DFT results

r2SCANh predicts that Al7TiV7BO28 (space group P1) has a calculated energy gap of 1.69 eV.
HSE06 hybrid DFT gives Li10Lu10O19 (space group P2) a calculated energy gap of 2.27 eV.
the study of doping limits (r2SCAN+rVV10, against HSE06's band edges) predicts that Sr$_{3}$P$_{2}$H$_{4}$ (space group R$\bar{3}$m) has a VBM-referenced Fermi energy at the hole-doping limit of 1.12 eV, a depth of the n-type pinning level below the bottom of the conduction band of 0.45 eV and a lesser of the p-type doping limit above E$_{V}$ and the n-type doping limit below E$_{C}$ of 0.45 eV.
r2SCAN meta-GGA predicts that W$_{24}$Mo$_{3}$TcGeAs(001) surface (space group P4mm) has a surface energy σ of 0.60 J m⁻².